HSE06 on r²SCAN geometries run on InGaZnO4 quenched into the amorphous state at 270 K ps⁻¹, In atom (bonded to 6 O at 2.08 to 2.40 Å), defect-free, melt-quenched sample 6 (remark: such values missed their lab check, which had only other elements; a learned potential made the glass; the sign means little, as η is near 1) finished: ¹¹⁵In quadrupolar coupling constant C_Q = 196 MHz
r²SCAN+rVV10 run on hydroxyl-terminated α-Al2O3(0001) (15.3 μ-OH/nm²), band of the O-H stretch of hydrogen-bonded OH bonded to two Al and Hf (2 modes per cell) at the reacting site after the step O-H* + Hf(MeCp)2Me(OMe) → O-Hf(MeCp)2(OMe)* + CH4, simulation cell of 1.4 nm² (remark: such values missed their lab check in r2SCAN+rVV10; the product may have lower forms; rough for a hydrogen-bonded group) finished: anharmonicity-corrected wavenumber (Morse model) = 3232 cm-1
HSE06 on r²SCAN geometries run on amorphous In-Ga-Zn-O (In:Ga:Zn = 2:1:2), In atom (neighbours O at 2.04, 2.06, 2.16 and 2.27 Å; H at 1.80 Å; nearest metal Zn at 2.78 Å; 1.8 Å from the defect) at interstitial H (charge -1; as H on metal; nearest metals In at 1.8 Å, Zn at 1.8 Å, In at 3.0 Å, Zn at 3.1 Å and Zn at 3.2 Å) (remark: such values missed their lab check, which had only other elements; a learned potential made the glass; usually not the lowest form at this charge) finished: ¹¹⁵In quadrupolar coupling constant C_Q = -194 MHz, electric-field-gradient (EFG) asymmetry η = 0.58
scalar-relativistic MP2 run on Xe + Bi system (two neutral atoms in free space), lowest unrestricted SCF solution located (remark: unlike r2SCAN's) finished: number of unpaired electrons (n_α − n_β) at r = 0.9 Å = 3